When CaGa2Se4 in I-4 is calculated with rev-vdW-DF2, the net moment is 0.00 μB per atom. We ran r²SCAN on NaB3CN2 in Pm (no spin) and found that its volume is 11.4 Å³ per atom.